Computed values

formula & space group & theory & theoretical E$_g$ [eV] \\
\hline
Sc$_2$TeI$_2$ & R$\bar{3}$m, No. 166 & r²SCAN+rVV10 & 0.0 \\
NaRhGe & I4/mmm, No. 139 & DFT (r2SCAN) & 0.0 \\
Ca$_3$Bi$_2$ & P$\bar{3}$m1, No. 164 & r²SCANh & 1.5 \\
ScMn3Fe3P4 & P-6m2 & DFT (r2SCAN) & 0.0 \\